Formula, Space group, Case, Theory, Remark, Result, observed
Fe3Pd8, C2/m, -, "r2SCAN, quasi-harmonic to first order", -, r2SCAN-calculated mean Grüneisen constant at 300 K 2.42; r2SCAN thermal pressure coefficient at 300 K 6.76 MPa/K, -
Y2GaP, Cmcm, temperature: 300, "Boltzmann equation in PET-MAD, on a structure that the potential relaxed and DFT didn't", "without scattering by electrons; metallic, and in good metals electrons carry most of the heat; the lattice part leaves out scattering by electrons, so may be too high", MLIP-BTE κ_l ∥ b at 300 K 3.67 W m⁻¹ K⁻¹; lattice thermal conductivity κ_L in the c direction at 300 K from the phonon BTE with a machine learning interatomic potential 10.81 W m⁻¹ K⁻¹, -
Cu2InS3, Fdd2, (010) facet, r2SCAN+rVV10, -, surface formation energy 0.69 J/m^2, -
Ca3GaN3, P6_3/m, -, GLLB-SC, -, calculated difference between the direct and fundamental band gaps (GLLB-SC) 0.21 eV, -
CaMo5O8, P21/c, -, DFT-r2SCAN, -, formation energy -2.14 eV per atom, -
delta-GaSe, P63mc, -, r2SCAN+D4, without LO-TO splitting, ω_max(Γ) 310 cm⁻¹, "GaSe (ε, P-6m2): highest zone-centre phonon 307.8 cm⁻¹ (298 K, A1' mode, Raman)"
LaGaTeO6, P312, (10-10) facet, DFT-r2SCAN, -, surface formation energy 1.18 J/m^2, -
CaMnSiO4, Pnma, -, r2SCAN+U, -, mean atomic volume 12.8 Å³/atom, -
Gd2Co7B3, P6/mmm, -, DFT-r2SCAN, -, formation energy -0.29 eV per atom, -
Ni7SbAs2, I4/mmm, -, r2SCAN+rVV10, -, mean atomic volume 12.8 Å³/atom, -
Sc8As4S3, C2/m, -, DFT-r2SCAN, -, magnetic moment per atom 0.00 Bohr magnetons per atom, -
LiMgCr4Se8, F-43m, -, DFT-r2SCAN, -, K_0 62 GPa, -
Zr3NbC4, Cmmm, spin-orbit: if heavy, DFT-r2SCAN, -, "smallest principal value of the phonon-limited resistivity tensor at 300 K 18.53 μΩ cm; resistivity anisotropy ρ_max/ρ_min 1.13; electrical resistivity due to phonon scattering at 77 K in the Ziman approximation, using r2SCAN with any correction for spin-orbit interaction 1.67 μΩ cm; relative increase in electron-phonon resistivity with temperature at 300 K in r²SCAN (spin-orbit correction included, if any) 0.466 % per K; τ_Drude (300 K, r2SCAN, SOC-corrected where applicable) 9.6 fs; r2SCAN plasma energy including any spin-orbit correction 5.05 eV", -
In3GeO6, Cmc2_1, -, DFT-r2SCAN, -, resistivity ρ at 300 K 31.6 μΩ cm, -
PdO2, P42/mnm, (110) surface, DFT-r2SCAN, -, work function 7.24 eV, -
K6Ti2O7, P21/c, -, DFT-r2SCAN, -, ρ 2.57 g/cm^3; energy relative to competing phases 3 meV/atom; cohesive energy 4.71 eV per atom, -